First-principles data

## Ir in Fm-3m, free-standing 1.68 nm diameter [100] nanowire, 60 atoms per repeat
RPBE on rescaled r2SCAN geometries results
remark: not checked against measurements
excess energy over the bulk crystal (0 K): 0.607 eV/atom
excess energy per nominal surface area (0 K): 2.81 J/m²